compound & system & functional & remark & result \\
\hline
a-In–Ga–Zn–O with cation ratio In:Ga:Zn = 1:3:6 & O atom (neighbours Zn at 1.87 Å (which has 4 O), Zn at 1.97 Å (4 O), Zn at 2.03 Å (4 O), In at 2.23 Å (5 O); 3.72 Å from the defect) at an O vacancy (charge +2; the missing O was bonded to 1 In and 3 Zn; nearest metals Zn at 2.0 Å, Zn at 2.0 Å, In at 2.4 Å, Zn at 2.5 Å and Zn at 2.9 Å), broadening of 1 eV, energy axis shifted so the ZnO peak matches experiment & r²SCAN with a full core hole & not checked against measurements; a learned potential made the glass & O K-edge absorption cross section at the 1st of 4 peaks 0.94 Mb; absolute height of the 2nd of 4 peaks in the oxygen K-edge absorption spectrum 0.78 Mb; oxygen K-edge X-ray absorption cross section at peak 3 of 4 0.82 Mb; σ_abs at the 4th of 4 O K-edge maxima 0.46 Mb \\
reaction of H3PO4 with SiF3–OSiH3 (model compound for SiO2) that cleaves the Si–O linkage in aqueous solution & 3 additional explicit H₂O, etchant at 1 mol L⁻¹, associative reaction path & PBE0-D3(BJ)/SMD//B3LYP-D4 & this method missed its lab check & free energy of intermediate 1 (adduct) at 25 °C with respect to the separated reactants 8.7 kJ mol⁻¹ \\